Calculated properties

1. Ca2Bi2SbPO8 [Cm]: SevenNet-l3i5 (machine-learned potential) ω_max(Γ) of the simulation cell 945.5 cm-1
2. trigonal ordered Ga0.125Al0.875Sb [No. 156], Ti substitutional on Al (Ti_Al) (site 3 of 7), 1 in 21: BEEF-vdW net spin magnetisation per cell 0.986 Bohr magnetons, maximum spin magnetic moment on a single atom 0.858 Bohr magnetons
3. In4PAs2Sb [I-42m], Ti substituting for In, 1 in 16: r²SCAN ΔE_sub 0.17 eV
4. monoclinic gold indium antimonide (Au4In2Sb) [No. 11], neutral antisite In on the Sb sublattice (In_Sb), 28-atom cell, from the pure elements: PBEsol formation energy -0.21 eV
5. TiIrGe [P-62c], neutral Ge-on-Ir antisite (10-fold site), 36-atom cell: r²SCAN electronic DOS in a window of about ±0.4 eV centered on the Fermi energy 0.434 states/eV per atom
6. MgHf4Zn [P4/mmm]: vdW-DF-cx electronic DOS in a window of about ±0.2 eV centered on the Fermi energy 0.751 states/eV per atom
7. rhombohedral barium manganese oxide (BaMnO3) [No. 160]: r2SCAN+rVV10 maximum spin magnetic moment on a single atom 2.548 Bohr magnetons; vs expt.: BaMnO3 (hexagonal, P63/mmc): ordered moment 3 μB (for Mn, 1.8 K)
8. cubic intermetallic Ti3Ru [No. 225], (110) surface, 8.8 Å film: HSE06 magnetic moment 0.75 Bohr magnetons per atom